Computed values

At the PET-OMat-S (machine-learned potential) level, NbRuSi in No. 187 shows a lowest optical phonon at the zone centre (negative if imaginary) of 124.7 cm⁻¹.
According to PET-OMAD-S+D3(BJ) (machine-learned potential), ordered GaTe₀.₂₅Se₀.₂₅S₀.₅ in No. 8 (+1% (100) biaxial strain) has a lowest optical phonon at the zone centre (negative if imaginary) of 54.14 cm⁻¹.
At the PET-MAD-S 1.6 (machine-learned potential) level, ordered Al₀.₆In₀.₄As in No. 44 shows a lowest optical phonon at the zone centre (negative if imaginary) of 51.73 cm⁻¹.
At the MACE-MPA-0 (machine-learned potential) level, KZn₄Sb₃ in No. 123 shows a lowest optical phonon at the zone centre (negative if imaginary) of -31.32 cm⁻¹.
At the GFN1-xTB (tight binding) level, Ga₂AlP₃ in No. 156 shows a lowest optical phonon at the zone centre (negative if imaginary) of 46.45 cm⁻¹.
According to PBEsol, SrMgTi2N4 in P4mm has a lowest optical phonon at the zone centre (negative if imaginary) of -193.9 cm⁻¹.
At the rVV10 level, Pt₃SSe₂Te₃ in No. 156 (uniaxial strain ε = +1% along [11̄00]) shows a lowest optical phonon at the zone centre (negative if imaginary) of 26.78 cm⁻¹.
At the PET-OMat-S (machine-learned potential) level, VRh₂Ag in No. 40 shows a lowest optical phonon at the zone centre (negative if imaginary) of 26.60 cm⁻¹.
At the PET-MAD-S 1.6+D3(BJ) (machine-learned potential) level, KRbMg₃GeP₄ in No. 3 (uniaxial strain ε = +1.2% along [001]) shows a lowest optical phonon at the zone centre (negative if imaginary) of 62.26 cm⁻¹.
At the PET-OMat-S (machine-learned potential) level, ordered PbSi₀.₅Ge₁.₅ in No. 8 shows a lowest optical phonon at the zone centre (negative if imaginary) of 34.78 cm⁻¹.
At the r2SCAN+D3(BJ) level, TiW3S6Te2 in P3m1 shows a lowest optical phonon at the zone centre (negative if imaginary) of 15.44 cm⁻¹.
At the rVV10 level, Pb₂SnI₆ in No. 12 shows a lowest optical phonon at the zone centre (negative if imaginary) of 19.91 cm⁻¹.
At the PET-OMAD-S (machine-learned potential) level, HfZrRu2Bi2 in P-4m2 (on the lattice of HfZrRu2Sb2) shows a lowest optical phonon at the zone centre (negative if imaginary) of 74.60 cm⁻¹.
According to PBEsol, Zr₅Al in No. 65 has a lowest optical phonon at the zone centre (negative if imaginary) of 91.92 cm⁻¹.
According to PET-OMat-S (machine-learned potential), MnFeZn4 in P4/mmm (+1.6% uniaxial strain along [100], other dimensions held) has a lowest optical phonon at the zone centre (negative if imaginary) of 64.68 cm⁻¹.
According to r²SCAN, ordered Ge₁.₅Si₁.₅C in No. 25 (at 4.5 GPa) has a lowest optical phonon at the zone centre (negative if imaginary) of 91.49 cm⁻¹.
According to PET-OMat-S (machine-learned potential), CsCl-type RhIn in Pm-3m (+1.6% biaxial strain in the (110) plane) has a lowest optical phonon at the zone centre (negative if imaginary) of 140.4 cm⁻¹.
At the PET-OMat-S (machine-learned potential) level, ordered CdS₀.₂₅Se₀.₇₅ in No. 6 (+1.6% (001) biaxial strain) shows a lowest optical phonon at the zone centre (negative if imaginary) of 37.13 cm⁻¹.
At the PBEsol level, Sr₄GeTeI₂ in No. 10 (uniaxial strain ε = +3% along [100]) shows a lowest optical phonon at the zone centre (negative if imaginary) of 26.26 cm⁻¹.
At the HISS level, TiTa₄ in No. 166 (biaxially strained by -3.6% in the (0001) plane, cell otherwise fixed) shows a lowest optical phonon at the zone centre (negative if imaginary) of 97.11 cm⁻¹.
According to LDA, ZrSnO4 in Cmmm (at 4 GPa) has a lowest optical phonon at the zone centre (negative if imaginary) of 76.49 cm⁻¹.
At the PBEsol level, BaBi2O4 in Cmcm shows a lowest optical phonon at the zone centre (negative if imaginary) of -93.43 cm⁻¹, a mean electronic relative permittivity of 7.255 and a long-wavelength refractive index (mean over directions) of 2.693.
At the EAM (force field) level, CoPd3Ni4 in P4/mmm shows a lowest optical phonon at the zone centre (negative if imaginary) of 63.17 cm⁻¹.
At the SevenNet-l3i5+D3(BJ) (machine-learned potential) level, IrSF in No. 156 (at 6 GPa) shows a lowest optical phonon at the zone centre (negative if imaginary) of 179.3 cm⁻¹.